First-principles data

Task: estimate the rev-vdW-DF2 result for TiI₄ adsorbed on an aluminum-terminated Al₃Ti(110) slab precovered with 6.4 iodine atoms per nm² (slab cell with a surface area of 1.4 nm²) (remark: the layer has a lower arrangement that the search missed).
Answer: total net Bader charge summed over the adsorbate atoms -0.01 e, adsorption-induced work function shift Δφ -0.03 eV and upper end of the adsorbate's harmonic vibrational spectrum 322 cm^-1

Task: estimate the rev-vdW-DF2 result for RuF5 adsorbed on Ru(0001) precovered with 11.8 H per nm² (1.02 nm² cell).
Answer: total net Bader charge summed over the adsorbate atoms -1.43 e, adsorption-induced work function shift Δφ 1.32 eV and upper end of the adsorbate's harmonic vibrational spectrum 607 cm^-1

Task: estimate the rev-vdW-DF2 result for SiH3CH3 adsorbed on Si-terminated tetragonal WSi2(112) precovered with 18.5 W per nm² (1.24 nm² cell) (remark: an adsorbed state may be short-lived; it may split as it lands; the layer is metastable).
Answer: total net Bader charge summed over the adsorbate atoms -0.55 e, adsorption-induced work function shift Δφ -0.03 eV and upper end of the adsorbate's harmonic vibrational spectrum 3025 cm^-1

Q: What does rev-vdW-DF2 give for Mo(C<sub>6</sub>H<sub>6</sub>)* on O-precovered Mo(321), 16.2 O nm⁻² (1.11 nm² surface supercell) (remark: an adsorbed state may be short-lived)?
A: The total net Bader charge summed over the adsorbate atoms is 1.62 e, the adsorption-induced work function shift Δφ is -2.49 eV and the upper end of the adsorbate's harmonic vibrational spectrum is 3123 cm^-1.